monoclinic O6RhSr2Te (C2/m, no. 12) by DFT (r2SCAN) -> NN Te–O separation 1.91 Å, NN Rh–O separation 1.99 Å, NN Sr–O separation 2.46 Å